DFT results

CaNiPd in Imma by PBEsol -> energy of formation -0.4 eV per atom
Lu5C in R-3m by PET-OMAD-S (machine-learned potential) -> energy of formation -0.1 eV per atom
Li2MgPbSe4 in I-4 by r2SCAN -> energy of formation -1.0 eV per atom
InAsSb2Se2Te4 in Pm by r²SCAN+D3(BJ) -> energy of formation -0.2 eV per atom
In4NPAs2 in R3m by LDA -> energy of formation -0.1 eV per atom
Rb2ZnGeS4 in I-42m by HSE06 -> energy of formation -1.0 eV per atom
ScInS3 in Cmc21 by r²SCAN+D3(BJ) -> energy of formation -1.5 eV per atom
HfAlSi in P-62m by AM05 (remark: doubtful: it includes the strain energy of another functional's geometry) -> energy of formation -0.5 eV per atom
InBPAs in Pmm2 by revTPSS (remark: doubtful: it includes the strain energy of another functional's geometry) -> energy of formation 0.1 eV per atom
Hf2NbInC in P4/mmm by PET-OMat-S (machine-learned potential) -> energy of formation -0.4 eV per atom
TiSi in P63/mmc by TM -> energy of formation -0.6 eV per atom [expt.: TiSi (orthorhombic, Pnma): formation enthalpy -39.2 kcal/mol]
K5H4F in Immm by LAK (remark: doubtful: it includes the strain energy of another functional's geometry) -> energy of formation -0.9 eV per atom